{"compound": "bare AlN(10-10) surface", "system": "C atom (bonded to 3 H and N; one of 4 alike) of intact adsorbed Hf(NEtMe)4, coverage 0.59 per nm²", "method": "r²SCAN on r²SCAN+rVV10 geometries", "remark": "partly dissociated, with a bond stretched by over 18%; at best metastable, as a reacted form is lower", "Bader charge of C (ground state) [e]": 0.33, "Bader charge of C (with the core hole, counting its charge) [e]": -0.79, "adsorbate's gain of Bader electrons with the core hole (which overstates the charge transfer)": 0.17, "range of the initial-state C 1s shifts over the like atoms (highest less lowest) [eV]": 0.81}
{"compound": "reaction Ru(Me-amd)2(CO)2* + H* → Ru(Me-amd)(CO)2* + HMe-amd* on Ru(0001) precovered with 10.1 H per nm²", "system": "1.59 nm² cell, HMe-amd: N,N'-dimethylacetamidine, Me-amd: N,N'-dimethylacetamidinate", "method": "harmonic transition-state theory on RPBE//rev-vdW-DF2", "remark": "the search may have missed a lower arrangement of the layer; the barrier may be too low, as DFT didn't follow the whole path; may be too fast, as any rise to the separated fragments isn't counted", "log10 of the forward rate constant in s⁻¹ (200 °C, per site at unit coverages)": 4.3, "log10 of the forward rate constant in s⁻¹ (400 °C, per site at unit coverages)": 7.7}